compound & space group & system & functional & remark & result \\
\hline
HgZnSSe & R3m, No. 160 & -1.5% biaxial strain in (0001), no Poisson relaxation & Stillinger-Weber (force field) & - & energy relative to the unstrained cell 5.278 meV/atom; mean in-plane stress, positive in tension -2.391 GPa \\
TaNbCuAl$_{3}$ & R3m, No. 160 & uniaxially strained by +2% along [1$\bar{1}$00], zero transverse strain & hybrid DFT (HSE06) & - & energy relative to the unstrained cell 5.586 meV/atom; uniaxial stress, positive in tension 6.157 GPa \\
WMoIrCo & Pmmm, No. 47 & biaxial ε$_{∥}$ = +2.4%, (001) plane & PET-OMat-S (machine-learned potential) & - & energy relative to the unstrained cell 20.16 meV/atom; mean in-plane stress, positive in tension 9.379 GPa \\
BaMgAl & I4/mmm, No. 139 & -2% uniaxial strain parallel to [110] & PET-OMAD-S (machine-learned potential) & - & energy relative to the unstrained cell 1.698 meV/atom; uniaxial stress, positive in tension -0.880 GPa \\
Ce$_{2}$N$_{2}$Se & P$\bar{3}$m1, No. 164 & biaxial ε$_{∥}$ = -2%, (0001) plane & PET-OMat-S (machine-learned potential) & - & energy relative to the unstrained cell 10.07 meV/atom; mean in-plane stress, positive in tension -4.408 GPa \\
TaNbO$_{2}$Br$_{4}$I$_{2}$ & Cm, No. 8 & -0.8% uniaxial strain parallel to [001] & r2SCAN+D3(BJ) & - & energy relative to the unstrained cell 0.087 meV/atom; uniaxial stress, positive in tension -0.128 GPa \\
rhombohedral Ca$_{3}$SiO$_{5}$ & - & biaxial ε$_{∥}$ = -1.2%, (10$\bar{1}$0) plane & rigid-ion Morse (force field) & - & energy relative to the unstrained cell 2.215 meV/atom; mean in-plane stress, positive in tension -2.169 GPa \\
SrGeF$_{6}$ & Fm$\bar{3}$m, No. 225 & biaxial ε$_{∥}$ = +2.4%, (111) plane & SevenNet-0 (machine-learned potential) & - & energy relative to the unstrained cell 2.693 meV/atom; mean in-plane stress, positive in tension 0.958 GPa \\
LiBeAs & P4/nmm, No. 129 & biaxial ε$_{∥}$ = -3%, (100) plane & PET-OMat-S (machine-learned potential) & - & energy relative to the unstrained cell 11.82 meV/atom; mean in-plane stress, positive in tension -4.558 GPa \\
Pb2Sb2O4BrCl & Amm2 & +1.6% uniaxial strain along [001], other dimensions held & DFT (PBEsol) & - & energy relative to the unstrained cell 0.812 meV/atom; uniaxial stress, positive in tension 0.838 GPa \\
Ag$_{2}$HgSiSe$_{4}$ & I$\bar{4}$2m, No. 121 & sheared by +2.25% between the [110] and [001] axes & PET-MAD-S 1.6 (machine-learned potential) & - & energy relative to the unstrained cell 0.884 meV/atom; shear stress 0.436 GPa \\
3R-WS$_{2}$ & R3m, No. 160 & biaxial ε$_{∥}$ = -1.2%, (0001) plane & GFN1-xTB (tight binding) & doubtful: it relaxed to a cell whose proportions differ from the given one's by over 8% & energy relative to the unstrained cell 3.746 meV/atom; mean in-plane stress, positive in tension -3.028 GPa \\